Computed values

When ilmenite CdSnO3 is calculated with PET-MAD-S 1.6 (machine-learned potential), the shear modulus (VRH average) is 49.72 GPa, the Young's modulus E in the Hill approximation is 134.5 GPa, the elastic stiffness coefficient c11 is 273.7 GPa, the elastic stiffness coefficient c12 is 145.3 GPa, the elastic stiffness coefficient c13 is 99.14 GPa and the elastic stiffness coefficient c33 is 182.7 GPa.
We ran r2SCAN on BeCu3O4 (#215) (remark: doubtful: the cell is unstable against strain in DFT) and found that its shear modulus (VRH average) is 37.73 GPa, its Young's modulus E in the Hill approximation is 105.5 GPa, its elastic stiffness coefficient c11 is 230.8 GPa, its elastic stiffness coefficient c12 is 143.8 GPa, its elastic stiffness coefficient c44 is 34.30 GPa and its polycrystalline Poisson's ratio ν (Hill average) is 0.398.
We ran PET-OMat-S (machine-learned potential) on Mo6AlSi (#123) (constrained to the Fe6AlSi lattice) and found that its shear modulus (VRH average) is 61.23 GPa, its Young's modulus E in the Hill approximation is 177.4 GPa, its elastic stiffness coefficient c11 is 594.0 GPa, its elastic stiffness coefficient c12 is 570.1 GPa, its elastic stiffness coefficient c13 is 567.4 GPa and its elastic stiffness coefficient c33 is 589.1 GPa.
When Rb3CoH6 (Fm-3m) is calculated with PBEsol, the shear modulus (VRH average) is 15.71 GPa, the Young's modulus E in the Hill approximation is 39.11 GPa, the elastic stiffness coefficient c11 is 51.65 GPa, the elastic stiffness coefficient c12 is 12.54 GPa and the elastic stiffness coefficient c44 is 13.56 GPa.
When TaMnNi2 (#123) is calculated with PET-OMat-S (machine-learned potential), the shear modulus (VRH average) is 92.12 GPa, the Young's modulus E in the Hill approximation is 232.2 GPa, the elastic stiffness coefficient c11 is 213.4 GPa, the elastic stiffness coefficient c12 is 136.7 GPa, the elastic stiffness coefficient c13 is 113.3 GPa and the elastic stiffness coefficient c33 is 308.9 GPa.
We ran MACE-MPA-0 (machine-learned potential) on SrOs2O6 (#193) and found that its shear modulus (VRH average) is 29.44 GPa, its Young's modulus E in the Hill approximation is 79.04 GPa, its elastic stiffness coefficient c11 is 175.5 GPa, its elastic stiffness coefficient c12 is 99.02 GPa, its elastic stiffness coefficient c13 is 47.70 GPa and its elastic stiffness coefficient c33 is 87.23 GPa.
When NiZrO3 (#148) is calculated with rigid-ion Morse (force field), the shear modulus (VRH average) is 64.84 GPa, the Young's modulus E in the Hill approximation is 171.6 GPa, the elastic stiffness coefficient c11 is 295.8 GPa, the elastic stiffness coefficient c12 is 129.1 GPa, the elastic stiffness coefficient c13 is 98.98 GPa and the elastic stiffness coefficient c33 is 229.2 GPa.
When GaAl3BP5 (R3m) is calculated with GFN1-xTB (tight binding), the shear modulus (VRH average) is 38.83 GPa, the Young's modulus E in the Hill approximation is 100.5 GPa, the elastic stiffness coefficient c11 is 132.7 GPa, the elastic stiffness coefficient c12 is 60.93 GPa, the elastic stiffness coefficient c13 is 44.61 GPa and the elastic stiffness coefficient c33 is 164.9 GPa.
We ran N12 on NaAgSe (#67) and found that its shear modulus (VRH average) is 5.45 GPa, its Young's modulus E in the Hill approximation is 15.21 GPa, its polycrystalline Poisson's ratio ν (Hill average) is 0.395, its polycrystalline longitudinal sound velocity is 2.712 km s⁻¹ and its transverse acoustic velocity vT in polycrystalline form is 1.129 km s⁻¹.
We ran PET-OMat-S (machine-learned potential) on MgFePd6 (#107) and found that its shear modulus (VRH average) is 50.64 GPa, its Young's modulus E in the Hill approximation is 135.2 GPa, its elastic stiffness coefficient c11 is 173.2 GPa, its elastic stiffness coefficient c12 is 114.2 GPa, its elastic stiffness coefficient c13 is 120.7 GPa and its elastic stiffness coefficient c33 is 175.5 GPa.
When NaLuSe2 (#166) (constrained to the NaGdSe2 lattice) is calculated with PET-OMat-S (machine-learned potential), the shear modulus (VRH average) is 21.16 GPa, the Young's modulus E in the Hill approximation is 51.38 GPa, the elastic stiffness coefficient c11 is 72.78 GPa, the elastic stiffness coefficient c12 is 15.57 GPa, the elastic stiffness coefficient c13 is 13.17 GPa and the elastic stiffness coefficient c33 is 46.45 GPa.
We ran MACE-MPA-0 (machine-learned potential) on BaGaP2O8 (C2/m) and found that its shear modulus (VRH average) is 34.92 GPa, its Young's modulus E in the Hill approximation is 88.20 GPa, its polycrystalline Poisson's ratio ν (Hill average) is 0.263, its polycrystalline longitudinal sound velocity is 5.318 km s⁻¹, its transverse acoustic velocity vT in polycrystalline form is 3.016 km s⁻¹ and its Debye temperature from elastic constants is 411.3 K.
When Sc3AsS3 (#8) is calculated with MACE-MPA-0 (machine-learned potential), the shear modulus (VRH average) is 8.93 GPa, the Young's modulus E in the Hill approximation is 24.08 GPa, the polycrystalline Poisson's ratio ν (Hill average) is 0.348, the polycrystalline longitudinal sound velocity is 3.914 km s⁻¹, the transverse acoustic velocity vT in polycrystalline form is 1.890 km s⁻¹ and the Debye temperature from elastic constants is 205.8 K.
When MoCo5 (#65) is calculated with SevenNet-l3i5 (machine-learned potential), the shear modulus (VRH average) is 91.22 GPa, the Young's modulus E in the Hill approximation is 240.8 GPa, the polycrystalline Poisson's ratio ν (Hill average) is 0.320, the polycrystalline longitudinal sound velocity is 6.021 km s⁻¹, the transverse acoustic velocity vT in polycrystalline form is 3.100 km s⁻¹ and the Debye temperature from elastic constants is 459.3 K.
We ran PET-OMat-S (machine-learned potential) on Ca2FeNi3P4 (P-4m2) (remark: not the ground state) and found that its shear modulus (VRH average) is 57.52 GPa, its Young's modulus E in the Hill approximation is 147.3 GPa, its elastic stiffness coefficient c11 is 174.9 GPa, its elastic stiffness coefficient c12 is 66.55 GPa, its elastic stiffness coefficient c13 is 82.67 GPa and its elastic stiffness coefficient c33 is 199.2 GPa.
We ran EAM (force field) on AlCoAg14 (#65) and found that its shear modulus (VRH average) is 34.12 GPa, its Young's modulus E in the Hill approximation is 92.51 GPa, its polycrystalline Poisson's ratio ν (Hill average) is 0.356, its polycrystalline longitudinal sound velocity is 3.915 km s⁻¹, its transverse acoustic velocity vT in polycrystalline form is 1.853 km s⁻¹ and its Debye temperature from elastic constants is 243.0 K.